Relaxed structures from a DFT study of Zn on Al's site near the interface of amorphous Al2O3 on amorphous InGa3Zn2O8

They can include metastable forms and reference structures, such as a clean host or a free molecule. Learned potentials proposed many of the starting structures, and made any amorphous part.

A periodic cell (Al51Ga30In10O158Zn21, net moment 1 μB), relaxed in r2SCAN:
270
Lattice="11 0 0 0 11 0 0 0 25.3497" pbc="T T T"
O 7.856 9.362 0.241
Ga 8.365 3.997 0.278
O 0.284 9.935 0.299
In 2.522 3.883 0.444
Zn 7.499 0.294 0.642
Zn 3.602 0.689 0.701
O 5.584 7.182 0.699
Ga 9.589 9.114 0.947
Ga 5.537 5.228 0.973
Ga 3.417 7.318 1.028
O 8.973 5.541 1.143
O 5.8 3.197 1.207
O 3.692 5.451 1.228
O 1.526 7.793 1.243
In 0.022 6.225 1.306
O 8.96 2.876 1.627
O 3.023 2.29 1.71
Zn 10.911 2.892 1.702
O 0.369 1.002 1.81
O 3.295 10.125 1.755
Zn 1.44 9.74 1.927
O 8.983 10.566 2.143
O 6.268 0.354 2.175
O 0.72 4.48 2.395
O 9.874 7.821 2.354
Ga 6.045 2.098 2.617
O 6.027 5.517 2.807
Zn 8.317 6.42 2.786
O 3.943 7.827 2.792
O 7.255 8.009 3.095
Ga 10.276 0.386 3.183
Zn 8.697 3.677 3.321
Ga 5.628 7.288 3.349
Ga 2.828 2.014 3.483
Ga 3.863 9.874 3.467
In 7.291 10.026 3.46
O 0.378 9.853 3.633
O 4.657 2.551 3.873
Zn 4.766 4.582 3.889
O 0.954 6.737 3.899
O 7.273 2.448 3.96
Ga 10.717 8.095 3.986
Ga 1.262 4.825 4.113
O 2.884 0.353 4.17
O 10 1.879 4.294
O 8.724 5.256 4.327
Zn 2.803 7.147 4.328
O 5.432 9.778 4.413
O 1.762 2.953 4.608
O 3.113 5.222 4.693
O 8.664 10.689 4.934
O 2.96 8.919 5.055
Zn 1.613 10.354 5.149
Ga 8.313 1.529 5.231
O 5.174 7.23 5.178
Ga 5.504 2.464 5.564
O 5.907 4.276 5.622
O 10.036 8.006 5.66
Zn 10.714 2.909 5.874
O 0.528 4.703 5.859
Ga 4.63 8.859 5.987
O 6.662 1.16 6.142
In 7.809 5.004 6.231
Zn 4.799 5.854 6.407
O 8.763 2.877 6.516
In 2.451 3.856 6.545
Zn 10.748 6.332 6.612
O 4.064 2.441 6.744
In 9.127 9.584 6.703
O 0.548 10.299 6.702
O 4.543 10.451 7.01
O 7.095 9.168 7.221
Ga 6.319 10.817 7.401
O 0.963 2.447 7.45
O 9.189 5.753 7.512
O 1.343 7.055 7.48
O 6.311 6.016 7.655
Zn 1.522 0.58 7.765
O 3.646 5.092 7.758
O 4.218 8.05 7.801
Ga 0.856 8.745 7.773
O 8.855 0.26 8.089
Ga 4.452 1.919 8.456
In 8.04 2.222 8.489
O 10.12 8.859 8.491
O 6.131 1.167 8.72
Zn 2.89 6.707 8.711
Ga 3.866 9.785 8.688
In 6.186 7.825 8.782
O 3.152 0.742 8.902
Ga 5.444 4.833 8.94
O 2.028 9.544 8.895
O 7.126 4.001 9.084
Ga 0.373 2.732 9.214
Zn 8.777 5.128 9.271
O 9.657 3.226 9.543
O 5.495 9.702 9.643
O 0.249 0.875 9.73
O 4.507 3.296 9.667
O 1.615 3.954 9.823
Ga 9.593 10.929 9.794
Ga 9.513 7.904 9.931
O 4.859 6.3 9.966
O 7.786 7.326 9.991
Zn 1.91 0.04 10.365
O 10.064 6.228 10.397
Zn 6.31 0.236 10.574
O 8.215 1.003 10.573
O 2.104 6.927 10.618
Ga 3.085 3.344 10.819
O 9.801 9.474 11.001
In 0.753 5.391 11.194
O 3.009 9.8 11.306
O 2.457 1.746 11.506
In 9.165 2.592 11.672
Zn 7.862 6.305 11.735
Ga 4.446 6.36 11.764
Ga 2.203 8.293 11.885
O 3.53 4.672 12.041
O 5.318 1.026 12.053
O 0.01 3.526 12.062
O 8.208 4.452 12.13
O 6.093 6.888 12.414
Zn 3.675 0.17 12.509
O 10.289 1.049 12.814
Ga 1.064 1.547 12.764
Ga 9.864 9.109 12.851
O 3.505 7.476 12.966
O 8.521 7.826 12.981
O 0.645 8.339 12.994
O 0.671 5.651 13.299
Ga 6.188 1.862 13.397
O 1.966 0.051 13.477
Ga 6.754 8.236 13.527
O 8.032 2.108 13.617
O 5.989 3.674 13.66
Al 0.165 4.062 13.832
Zn 4.106 4.117 13.761
Al 7.833 4.083 13.816
O 6.587 10.032 13.764
O 1.378 2.782 14.035
Al 0.729 7.075 14.275
O 9.727 10.019 14.445
Ga 9.457 0.935 14.574
O 9.547 4.016 14.58
O 7.513 5.6 14.78
Al 3.765 7.507 14.796
O 4.212 5.704 14.997
O 5.528 1.355 15.11
O 5.781 7.611 15.078
O 3.405 9.308 15.081
Al 2.038 10.478 15.114
O 2.119 6.829 15.275
O 10.364 7.289 15.335
Al 6.499 10.84 15.3
O 3.32 3.431 15.51
Al 5.888 5.785 15.599
Al 8.796 6.503 15.697
Al 1.528 2.51 15.807
Al 2.557 5.143 15.847
O 8.089 0.374 15.9
O 10.578 1.899 15.886
O 0.852 4.301 15.864
O 2.351 0.948 16.034
Al 9.984 9.002 15.955
O 0.725 9.659 16.028
O 8.294 8.215 16.082
Al 4.824 2.69 16.16
Al 9.869 3.565 16.356
O 5.855 4.12 16.453
O 5.782 9.803 16.507
Al 6.62 8.205 16.725
Al 4.114 9.363 16.72
O 8.168 2.879 16.936
O 9.052 5.194 16.91
O 4.123 7.653 17.021
O 6.731 6.365 17.158
Al 7.367 4.421 17.335
Al 8.049 1.216 17.463
O 2.662 5.306 17.596
O 4.405 1.962 17.671
O 1.637 2.579 17.746
O 2.99 10.208 17.661
Al 1.233 9.639 17.753
Al 2.779 1.04 17.914
Al 2.951 6.978 18.145
O 10.271 9.133 18.093
O 10.417 3.491 18.181
O 1.498 7.976 18.225
O 6.626 0.621 18.314
Al 1.281 4.345 18.324
O 9.448 0.82 18.471
Al 0.013 1.804 18.491
O 0.218 5.764 18.549
O 6.912 8.527 18.456
O 0.995 0.22 18.553
Al 9.547 5.1 18.837
Al 7.31 6.82 18.922
Al 10.851 7.471 18.928
O 7.601 4.79 19.049
O 9.075 6.902 19.034
Al 5.239 1.587 19.228
Al 6.449 10.069 19.353
Al 9.532 10.257 19.351
O 3.456 0.976 19.673
O 4.813 9.32 19.684
O 3.527 6.784 19.785
O 1.944 4.239 20.058
O 6.037 6.407 20.09
O 0.548 1.896 20.201
O 6.106 2.872 20.181
O 8.025 10.066 20.224
Al 1.083 0.16 20.456
Al 6.267 4.659 20.549
O 5.743 0.433 20.577
O 9.784 4.891 20.6
Al 4.968 7.787 20.648
O 2.209 9.758 20.594
O 0.271 7.543 20.659
Al 3.893 10.518 20.669
Al 3.008 5.472 20.822
O 10.528 10.339 20.77
Al 1.322 3.033 21.232
O 4.447 4.59 21.383
Al 0.085 5.906 21.507
Al 1.811 8.189 21.548
Al 6.699 1.691 21.582
O 6.359 8.517 21.613
O 1.838 6.212 21.924
O 3.661 8.161 21.908
Al 7.663 9.614 21.917
O 8.392 2.337 21.957
O 7.333 4.875 22.033
Al 9.057 4.189 22.128
O 1.089 0.45 22.249
O 0.15 3.918 22.196
O 2.688 2.543 22.312
O 3.965 10.968 22.481
Al 10.702 10.251 22.613
O 7.024 0.099 22.741
Al 4.211 3.409 22.683
O 9.873 6.063 22.802
O 9.171 9.126 22.754
O 5.699 2.47 22.854
O 0.895 8.868 23.047
Al 2.542 0.871 23.052
Al 6.696 5.767 23.434
O 5.109 6.382 23.392
Al 4.278 7.884 23.51
Al 5.417 10.808 23.531
Al 8.817 1.824 23.624
Al 9.329 7.526 23.574
O 10.101 0.609 23.935
O 9.228 3.63 23.961
O 7.66 7.137 24.037
Zn 0.162 4.183 24.076
O 5.448 9.132 24.129
O 4.127 3.508 24.445
O 2.168 0.559 24.706
O 2.95 7.996 24.655
Al 5.771 2.583 24.771
O 6.711 4.623 24.849
Al 1.131 8.415 24.807
O 5.16 0.859 24.919
O 7.557 1.891 24.875
O 10.348 7.742 25.01
O 1.163 5.368 25.103
Al 6.645 8.197 25.072
O 0.673 2.659 25.212
Al 0.485 0.804 25.284

A periodic cell (Al51Ga30In10O158Zn21, charge +1), relaxed in r2SCAN:
270
Lattice="11 0 0 0 11 0 0 0 25.3497" pbc="T T T"
O 7.858 9.352 0.239
Ga 8.367 3.973 0.263
O 0.292 9.924 0.295
In 2.53 3.873 0.43
Zn 7.484 0.281 0.63
Zn 3.604 0.683 0.7
O 5.582 7.162 0.68
Ga 9.59 9.108 0.947
Ga 5.539 5.211 0.97
Ga 3.416 7.301 1.032
O 8.969 5.523 1.135
O 5.789 3.189 1.204
O 3.69 5.436 1.233
O 1.526 7.777 1.249
In 0.015 6.218 1.312
O 8.976 2.867 1.617
O 3.012 2.282 1.708
Zn 10.925 2.891 1.7
O 0.366 1.001 1.793
O 3.294 10.126 1.763
Zn 1.442 9.729 1.924
O 8.985 10.56 2.138
O 6.262 0.345 2.171
O 0.718 4.481 2.403
O 9.872 7.812 2.357
Ga 6.044 2.09 2.614
O 6.025 5.513 2.805
Zn 8.311 6.413 2.773
O 3.948 7.823 2.789
O 7.25 8.005 3.073
Ga 10.275 0.383 3.175
Zn 8.706 3.668 3.309
Ga 5.629 7.282 3.35
Ga 2.824 2.016 3.483
Ga 3.866 9.883 3.475
In 7.292 10.021 3.451
O 0.379 9.851 3.629
O 7.276 2.447 3.947
O 4.653 2.545 3.869
Zn 4.756 4.571 3.873
O 0.954 6.736 3.91
Ga 10.714 8.094 3.987
Ga 1.263 4.831 4.122
O 2.878 0.358 4.176
O 10.004 1.875 4.287
O 8.728 5.252 4.309
Zn 2.8 7.155 4.32
O 5.436 9.778 4.416
O 1.765 2.967 4.609
O 3.124 5.234 4.714
O 8.659 10.687 4.925
O 2.969 8.921 5.053
Ga 8.309 1.527 5.219
O 5.191 7.236 5.184
Zn 1.61 10.35 5.152
Ga 5.49 2.458 5.564
O 5.894 4.271 5.61
O 10.038 8.004 5.664
Zn 10.713 2.9 5.872
O 0.524 4.704 5.87
Ga 4.637 8.867 5.993
O 6.661 1.167 6.142
In 7.801 4.985 6.198
Zn 4.78 5.849 6.378
O 8.759 2.885 6.496
In 2.442 3.848 6.564
Zn 10.743 6.333 6.613
In 9.119 9.582 6.694
O 0.547 10.299 6.703
O 4.057 2.441 6.75
O 4.544 10.459 7.016
O 7.087 9.164 7.22
O 0.954 2.446 7.449
Ga 6.325 10.819 7.402
O 9.163 5.765 7.486
O 1.327 7.057 7.496
O 6.295 6.02 7.624
Zn 1.511 0.579 7.779
O 3.656 5.101 7.751
O 4.217 8.056 7.796
Ga 0.847 8.753 7.784
O 8.841 0.263 8.065
Ga 4.451 1.912 8.46
In 8.031 2.225 8.465
O 10.108 8.886 8.501
O 6.131 1.167 8.722
Zn 2.9 6.73 8.702
Ga 3.863 9.793 8.694
In 6.184 7.825 8.785
O 3.148 0.744 8.915
Ga 5.425 4.833 8.927
O 2.026 9.546 8.903
O 7.117 4.02 9.04
Ga 0.361 2.738 9.219
Zn 8.775 5.142 9.262
O 9.636 3.228 9.515
O 5.494 9.696 9.647
O 0.242 0.875 9.716
O 4.508 3.297 9.665
O 1.629 3.957 9.79
Ga 9.592 10.912 9.764
Ga 9.512 7.905 9.935
O 4.864 6.304 9.952
O 7.798 7.274 9.965
O 10.106 6.232 10.34
Zn 1.901 0.055 10.38
Zn 6.308 0.23 10.578
O 8.214 0.985 10.555
O 2.153 6.944 10.621
Ga 3.084 3.345 10.814
O 9.789 9.472 11.001
In 0.791 5.416 11.149
O 3.004 9.818 11.317
O 2.447 1.766 11.528
In 9.137 2.569 11.646
Zn 7.833 6.296 11.739
Ga 4.42 6.373 11.748
Ga 2.206 8.31 11.9
O 5.313 1.035 12.044
O 10.999 3.52 11.96
O 3.508 4.683 12.032
O 8.23 4.453 12.131
O 6.073 6.898 12.394
Zn 3.68 0.177 12.521
O 10.293 1.087 12.831
Ga 1.074 1.566 12.803
Ga 9.853 9.098 12.849
O 3.497 7.476 12.975
O 8.506 7.821 12.963
O 0.64 8.332 12.991
O 0.631 5.644 13.269
Ga 6.178 1.871 13.392
O 1.967 0.074 13.49
Ga 6.739 8.239 13.517
O 8.024 2.117 13.611
O 5.984 3.686 13.636
Al 0.067 4.053 13.673
Zn 4.103 4.134 13.753
Al 7.827 4.078 13.814
O 6.579 10.035 13.75
O 1.296 2.855 14.068
Al 0.719 7.056 14.265
O 9.726 10.018 14.434
Ga 9.454 0.937 14.581
O 9.559 4.021 14.582
O 7.515 5.593 14.774
Al 3.756 7.498 14.807
O 4.215 5.701 15.002
O 5.521 1.356 15.099
O 5.782 7.608 15.069
O 3.388 9.303 15.072
Al 2.027 10.477 15.121
O 2.106 6.793 15.264
O 10.356 7.281 15.325
Al 6.496 10.842 15.288
O 3.308 3.425 15.495
Al 5.891 5.78 15.595
Al 8.791 6.496 15.701
Al 1.492 2.508 15.836
O 8.086 0.371 15.893
O 10.572 1.891 15.896
Al 2.574 5.13 15.874
Al 9.978 8.995 15.944
O 2.339 0.95 16.03
O 0.716 9.653 16.028
O 0.877 4.28 16.115
O 8.292 8.212 16.078
Al 4.812 2.685 16.155
Al 9.886 3.563 16.37
O 5.853 4.111 16.442
O 5.779 9.805 16.494
Al 6.614 8.205 16.713
Al 4.111 9.371 16.704
O 8.169 2.869 16.927
O 9.05 5.184 16.912
O 4.118 7.66 17.002
O 6.729 6.362 17.151
Al 7.364 4.404 17.327
Al 8.051 1.208 17.461
O 2.713 5.313 17.618
O 4.4 1.954 17.666
O 2.983 10.203 17.654
O 1.628 2.525 17.787
Al 1.225 9.627 17.753
Al 2.774 1.032 17.921
Al 2.965 6.985 18.147
O 10.265 9.113 18.092
O 10.39 3.468 18.212
Al 1.258 4.338 18.213
O 1.499 7.966 18.227
O 6.625 0.613 18.312
O 6.904 8.522 18.448
O 9.441 0.801 18.477
Al 0.008 1.788 18.522
O 0.207 5.757 18.548
O 0.98 0.187 18.578
Al 9.537 5.081 18.846
Al 7.301 6.812 18.912
Al 10.844 7.462 18.916
O 7.587 4.78 19.043
O 9.069 6.893 19.034
Al 5.238 1.577 19.221
Al 6.45 10.063 19.348
Al 9.531 10.239 19.351
O 3.462 0.961 19.673
O 4.818 9.309 19.695
O 3.537 6.794 19.789
O 1.923 4.236 20.019
O 6.043 6.404 20.096
O 0.533 1.862 20.232
O 6.101 2.862 20.179
O 8.022 10.042 20.226
Al 1.075 0.13 20.467
Al 6.271 4.649 20.538
O 5.747 0.422 20.577
O 9.762 4.893 20.606
O 2.217 9.737 20.606
O 0.266 7.519 20.656
Al 4.968 7.775 20.657
Al 3.897 10.512 20.673
Al 3.002 5.45 20.777
O 10.524 10.299 20.778
Al 1.327 3.033 21.202
O 4.442 4.586 21.372
Al 0.081 5.87 21.499
Al 6.695 1.681 21.575
Al 1.818 8.169 21.552
O 6.352 8.503 21.636
O 8.39 2.32 21.948
O 1.841 6.202 21.893
O 3.664 8.142 21.923
Al 7.663 9.601 21.921
O 7.331 4.859 22.029
Al 9.049 4.151 22.11
O 0.161 3.909 22.185
O 1.09 0.403 22.264
O 2.685 2.528 22.294
O 3.967 10.957 22.486
Al 10.7 10.22 22.618
O 7.031 0.091 22.746
Al 4.207 3.395 22.666
O 5.696 2.458 22.849
O 9.903 6.047 22.824
O 9.168 9.109 22.764
Al 2.541 0.863 23.047
O 0.89 8.831 23.05
Al 6.704 5.749 23.431
O 5.112 6.37 23.405
Al 4.284 7.88 23.523
Al 5.421 10.802 23.531
Al 8.81 1.802 23.617
Al 9.338 7.511 23.58
O 10.099 0.596 23.939
O 9.23 3.61 23.947
O 7.667 7.117 24.038
Zn 0.155 4.194 24.057
O 5.454 9.125 24.137
O 4.123 3.5 24.431
O 2.17 0.573 24.709
O 2.953 7.984 24.664
Al 5.77 2.58 24.762
O 6.709 4.603 24.843
Al 1.131 8.398 24.81
O 5.164 0.852 24.921
O 7.557 1.889 24.876
O 10.347 7.73 25.023
O 1.156 5.357 25.103
Al 6.654 8.184 25.068
O 0.675 2.671 25.203
Al 0.478 0.795 25.272

A periodic cell (Al51Ga30In10O158Zn21, charge -1), relaxed in r2SCAN:
270
Lattice="11 0 0 0 11 0 0 0 25.3497" pbc="T T T"
Ga 8.371 3.966 0.268
O 7.846 9.352 0.254
O 0.281 9.928 0.297
In 2.524 3.874 0.429
Zn 7.456 0.277 0.606
Zn 3.614 0.693 0.696
O 5.636 7.183 0.783
Ga 9.587 9.104 0.944
Ga 5.551 5.223 0.967
Ga 3.386 7.298 1.027
O 8.957 5.517 1.149
O 5.805 3.181 1.208
O 3.704 5.443 1.227
In 0.005 6.204 1.285
O 1.51 7.788 1.251
O 8.97 2.856 1.63
O 3.036 2.294 1.716
Zn 10.925 2.875 1.708
O 0.394 0.979 1.83
O 3.293 10.142 1.768
Zn 1.44 9.743 1.921
O 6.275 0.346 2.178
O 8.991 10.543 2.157
O 0.675 4.482 2.432
O 9.876 7.801 2.356
Ga 6.051 2.09 2.62
O 6.033 5.486 2.815
Zn 8.32 6.407 2.789
O 3.927 7.827 2.784
Ga 10.286 0.37 3.182
O 7.268 7.989 3.154
Zn 8.703 3.673 3.308
Ga 5.624 7.272 3.285
Ga 2.824 2.008 3.482
Ga 3.861 9.879 3.474
In 7.297 10.013 3.454
O 0.383 9.836 3.642
O 4.66 2.539 3.88
Zn 4.763 4.569 3.888
O 0.972 6.739 3.944
O 7.277 2.441 3.968
Ga 10.722 8.08 3.985
Ga 1.256 4.828 4.126
O 2.884 0.356 4.19
O 10.008 1.852 4.306
O 8.735 5.24 4.333
Zn 2.827 7.142 4.342
O 5.434 9.796 4.417
O 1.76 2.946 4.616
O 3.116 5.205 4.704
O 8.648 10.677 4.951
O 5.151 7.225 5.143
O 2.966 8.921 5.063
Ga 8.32 1.52 5.233
Zn 1.609 10.345 5.151
Ga 5.51 2.458 5.565
O 5.912 4.269 5.631
O 10.039 7.997 5.663
Zn 10.73 2.894 5.866
O 0.533 4.693 5.878
Ga 4.644 8.857 5.975
O 6.673 1.169 6.166
In 7.817 4.991 6.229
Zn 4.81 5.86 6.394
O 8.777 2.868 6.52
In 2.462 3.851 6.544
Zn 10.75 6.327 6.613
O 4.071 2.433 6.75
In 9.127 9.57 6.705
O 0.549 10.291 6.709
O 4.554 10.445 7.012
O 7.094 9.159 7.228
Ga 6.328 10.812 7.407
O 0.971 2.44 7.456
O 9.19 5.748 7.515
O 1.346 7.044 7.493
O 6.313 6.019 7.651
Zn 1.525 0.573 7.765
O 3.661 5.089 7.755
O 4.222 8.044 7.796
Ga 0.858 8.736 7.776
O 8.849 0.247 8.098
Ga 4.454 1.911 8.461
In 8.038 2.217 8.486
O 10.122 8.844 8.491
O 6.13 1.157 8.733
Zn 2.896 6.702 8.716
Ga 3.87 9.776 8.683
In 6.185 7.819 8.785
O 3.155 0.731 8.902
Ga 5.435 4.83 8.928
O 2.033 9.533 8.898
O 7.119 3.996 9.072
Ga 0.372 2.728 9.215
Zn 8.771 5.124 9.272
O 9.655 3.22 9.545
O 0.248 0.87 9.729
O 4.503 3.291 9.669
O 5.492 9.692 9.652
O 1.613 3.951 9.828
Ga 9.589 10.93 9.803
Ga 9.515 7.899 9.934
O 4.855 6.294 9.967
O 7.788 7.317 9.99
Zn 1.911 0.032 10.365
O 10.066 6.222 10.395
Zn 6.305 0.231 10.582
O 8.212 1.002 10.579
O 2.106 6.92 10.628
Ga 3.082 3.338 10.825
O 9.802 9.471 11.001
In 0.749 5.384 11.204
O 3.004 9.793 11.314
O 2.452 1.737 11.502
In 9.167 2.592 11.68
Zn 7.857 6.307 11.742
Ga 4.44 6.36 11.768
Ga 2.199 8.287 11.897
O 3.529 4.668 12.044
O 5.309 1.023 12.057
O 0.01 3.522 12.074
O 8.204 4.452 12.124
O 6.088 6.896 12.408
Zn 3.67 0.161 12.52
O 10.287 1.036 12.806
Ga 1.06 1.538 12.765
Ga 9.861 9.114 12.856
O 3.505 7.475 12.973
O 8.513 7.837 12.97
O 0.636 8.336 12.998
O 0.653 5.654 13.3
Ga 6.186 1.86 13.4
O 1.961 0.043 13.481
Ga 6.749 8.239 13.533
O 8.03 2.101 13.612
O 5.992 3.674 13.651
Zn 4.107 4.114 13.767
Al 7.834 4.088 13.815
O 6.582 10.037 13.764
Al 0.174 4.061 13.86
O 1.393 2.773 14.025
Al 0.713 7.074 14.285
O 9.72 10.02 14.45
Ga 9.452 0.933 14.576
O 9.538 4.003 14.576
O 7.511 5.61 14.768
Al 3.763 7.512 14.813
O 4.211 5.705 14.995
O 5.526 1.357 15.112
O 5.776 7.615 15.076
O 3.406 9.314 15.083
Al 2.038 10.479 15.124
O 2.112 6.83 15.268
O 10.349 7.29 15.347
Al 6.494 10.839 15.306
O 3.323 3.432 15.51
Al 5.888 5.789 15.598
Al 8.779 6.506 15.725
Al 1.526 2.512 15.803
O 0.853 4.305 15.815
Al 2.553 5.145 15.841
O 8.083 0.371 15.906
O 10.574 1.901 15.865
O 2.35 0.955 16.031
Al 9.977 9.007 15.972
O 0.72 9.662 16.025
O 8.282 8.229 16.077
Al 4.822 2.69 16.168
Al 9.846 3.554 16.361
O 5.854 4.122 16.448
O 5.771 9.802 16.505
Al 6.616 8.212 16.733
Al 4.107 9.364 16.734
O 8.152 2.865 16.937
O 9.037 5.175 16.902
O 4.101 7.648 17.002
O 6.732 6.371 17.147
Al 7.363 4.414 17.342
Al 8.038 1.206 17.476
O 2.65 5.306 17.586
O 2.966 10.21 17.649
O 4.4 1.959 17.675
O 1.634 2.586 17.74
Al 1.214 9.64 17.759
Al 2.769 1.04 17.917
Al 2.935 6.978 18.144
O 10.266 9.149 18.08
O 10.413 3.484 18.165
O 1.482 7.975 18.22
O 6.616 0.611 18.322
Al 1.281 4.347 18.344
O 9.449 0.829 18.472
Al 0.011 1.814 18.513
O 0.212 5.753 18.54
O 6.9 8.528 18.46
O 0.989 0.229 18.558
Al 9.539 5.099 18.877
Al 7.314 6.824 18.926
Al 10.833 7.455 18.932
O 7.584 4.785 19.049
O 9.068 6.904 18.982
Al 5.233 1.574 19.236
Al 6.44 10.051 19.385
Al 9.533 10.265 19.351
O 4.782 9.326 19.645
O 3.449 0.965 19.672
O 3.531 6.786 19.771
O 1.975 4.24 20.052
O 6.032 6.405 20.083
O 0.563 1.906 20.216
O 6.092 2.867 20.184
O 8.034 10.087 20.22
Al 1.086 0.163 20.465
Al 6.26 4.66 20.547
O 5.737 0.425 20.587
O 9.785 4.839 20.596
Al 4.986 7.811 20.638
O 2.196 9.747 20.594
O 0.255 7.517 20.659
Al 3.882 10.498 20.666
Al 3.019 5.487 20.826
O 10.531 10.343 20.77
Al 1.346 3.049 21.244
O 4.452 4.6 21.398
Al 0.087 5.84 21.509
Al 1.798 8.162 21.542
Al 6.701 1.682 21.585
O 6.354 8.536 21.582
O 1.85 6.233 21.917
O 3.667 8.157 21.901
Al 7.657 9.599 21.904
O 8.388 2.332 21.951
O 7.308 4.874 22.038
Al 9.046 4.223 22.111
O 0.271 3.983 22.231
O 1.09 0.438 22.259
O 2.721 2.511 22.296
O 3.966 10.945 22.484
Al 10.7 10.239 22.612
O 7.027 0.087 22.747
Al 4.219 3.4 22.681
O 9.849 6.049 22.791
O 9.168 9.119 22.751
O 5.706 2.463 22.858
O 0.891 8.857 23.048
Al 2.55 0.856 23.051
Al 6.678 5.763 23.441
O 5.091 6.367 23.48
Al 4.272 7.873 23.505
Al 5.421 10.78 23.526
Al 8.827 1.823 23.61
Al 9.322 7.511 23.559
O 10.104 0.603 23.936
O 9.237 3.622 23.945
O 7.655 7.127 24.042
Zn 0.17 4.168 24.097
O 5.434 9.117 24.155
O 4.129 3.483 24.447
O 2.179 0.547 24.708
O 2.946 7.995 24.662
Al 5.781 2.577 24.765
Al 1.123 8.403 24.803
O 5.187 0.839 24.922
O 7.571 1.894 24.872
O 6.715 4.604 24.85
O 10.335 7.734 25.007
O 1.182 5.372 25.124
Al 6.639 8.179 25.078
O 0.683 2.639 25.233
Al 0.494 0.8 25.286
